Q: What does GGA-PBEsol give for BaSrZnWO6 (F-43m) (remark: doubtful: the cell and its end members may not have kept one structure)?
A: The energy of mixing ΔE_mix (reference states: Sr2ZnWO6 and Ba2ZnWO6, both in space group Fm-3m) is 5.879 meV/atom.